PBE run on VWN2 in P-6m2, (11-20) surface, 4.2 Å film finished: surface energy σ = 2.70 J m⁻²
PBEsol run on Cs2NaFeF6 in Fm-3m, (110) face, 12.3 Å film finished: surface energy σ = 0.37 J m⁻²
PBE+D3 run on GeSiO4 in P21/c, (010) face, 8.7 Å film (remark: doubtful: it includes the strain energy of another functional's geometry) finished: surface energy σ = 1.18 J m⁻²
SevenNet-0+D3(BJ) (machine-learned potential) run on zircon-type hafnium orthosilicate, (110) face, 4.7 Å film finished: surface energy σ = 1.55 J m⁻²
MACE-MPA-0 (machine-learned potential) run on bcc vanadium, (110) face, 8.4 Å film finished: surface energy σ = 2.48 J m⁻²; vs measured: V (bcc, Im-3m): mean surface energy 2.5 J/m²
PET-OMat-S (machine-learned potential) run on tin antimonide in I-4m2, (100) face, 15.1 Å film finished: surface energy σ = 0.26 J m⁻²
PBE+D2 run on cubic gallium(III) nitride, (110) face, 11.0 Å film (remark: doubtful: it includes the strain energy of another functional's geometry) finished: surface energy σ = 2.35 J m⁻²
PBE run on AuCu3Sn4 in P-3m1, (10-10) face, 11.0 Å film finished: surface energy σ = 0.68 J m⁻²
MACE-MPA-0 (machine-learned potential) run on TiTaO4 in I-4m2, (100) face, 3.9 Å film finished: surface energy σ = 0.74 J m⁻²
PBE run on TiNbSi2 in Immm, (100) face, 7.1 Å film finished: surface energy σ = 1.90 J m⁻²
PBE run on Ta2VC3 in Immm, (001) face, 4.7 Å film finished: surface energy σ = 3.56 J m⁻²
r²SCAN run on TiAg in P4/nmm, (100) face, 8.5 Å film finished: surface energy σ = 1.81 J m⁻²
PET-MAD-S 1.6 (machine-learned potential) run on Hf4PtCd in C2/m, (100) face, 5.8 Å film finished: surface energy σ = 2.83 J m⁻²
LDA run on PtNiSi in F-43m, (110) face, 7.7 Å film (remark: doubtful: it includes the strain energy of another functional's geometry) finished: surface energy σ = 2.07 J m⁻²
PET-OMat-S (machine-learned potential) run on LuReNiAl in F-43m, (110) face, 6.7 Å film finished: surface energy σ = 1.33 J m⁻²
r²SCAN run on ZnNiTe2 in P-3m1, (10-10) face, 14.6 Å film (remark: doubtful: it includes the strain energy of another functional's geometry) finished: surface energy σ = 0.21 J m⁻²